[r2SCAN meta-GGA] Mg2PdCu3(11-26) in R-3m, No. 166: surface energy = 1.46 J/m²
[r2SCAN meta-GGA] YNiGe2 in Cmcm: density = 6.91 g/cm³, energy above competing phases = -16 meV/atom, cohesive energy = 4.88 eV/atom, states at Fermi level = 0.39 per eV per atom
[r2SCAN meta-GGA] Ba3Mo2O8(001) in C2/c, No. 15 (remark: perhaps lowered by a distortion): surface energy = 0.56 J/m²
[r2SCAN+rVV10] 2H-niobium disulfide in P63/mmc, No. 194: shear modulus = 33 GPa, Young's modulus = 81 GPa